First-principles data

According to r2SCAN on HSE06 geometries, the complex formed by a N-for-O substitution and a N-for-O substitution (N_O–N_O) in cubic yttria (Ia-3, No. 206) (charge -1, spin 1/2, about C2 symmetry, nucleus: Y with 5 O at 2.24 to 2.37 Å and 1 N at 2.28 Å, 2.28 Å from the atom with the most spin, mean of 2 alike) (remark: this charge is never the stable one; the isotropic part lacks core polarization) has a ⁸⁹Y isotropic hyperfine coupling constant of 3.86 MHz and an anisotropic ⁸⁹Y hyperfine parameter b (A∥ = a + 2b) of -0.32 MHz.